Cs$_{2}$MnF$_{4}$ (cesium tetrafluoromanganate(II)) in I4/mmm | r²SCAN+U | particle elongation (Gibbs–Wulff construction): 1 | flatness of the minimum-surface-energy crystal shape: 2.62 | percentage of total facet area from the dominant form in the equilibrium morphology: 59 % | average surface energy γ$_{avg}$ of the Wulff particle: 0.22 J m⁻² | formation energy of a 5-nanometer particle: -2.962 eV per atom | Wulff crystal sphericity: 0.75
V$_{3}$O$_{7}$ (trivanadium heptaoxide) in I4/mmm | DFT-r2SCAN | particle elongation (Gibbs–Wulff construction): 2.37 | flatness of the minimum-surface-energy crystal shape: 1 | percentage of total facet area from the dominant form in the equilibrium morphology: 81 % | average surface energy γ$_{avg}$ of the Wulff particle: 0.48 J m⁻² | formation energy of a 5-nanometer particle: -2.473 eV per atom
La$_{5}$BaTe$_{8}$ in I-4 | r²SCAN+rVV10 | particle elongation (Gibbs–Wulff construction): 1.01 | flatness of the minimum-surface-energy crystal shape: 1 | percentage of total facet area from the dominant form in the equilibrium morphology: 25 % | average surface energy γ$_{avg}$ of the Wulff particle: 0.652 J m⁻² | formation energy of a 5-nanometer particle: -1.744 eV per atom | Wulff crystal sphericity: 0.97
ZnZr$_{4}$O$_{2}$ in Cmcm | DFT-r2SCAN | particle elongation (Gibbs–Wulff construction): 1.02 | flatness of the minimum-surface-energy crystal shape: 1.042 | percentage of total facet area from the dominant form in the equilibrium morphology: 22 % | average surface energy γ$_{avg}$ of the Wulff particle: 1.61 J m⁻² | formation energy of a 5-nanometer particle: -1.502 eV per atom | Wulff crystal sphericity: 0.95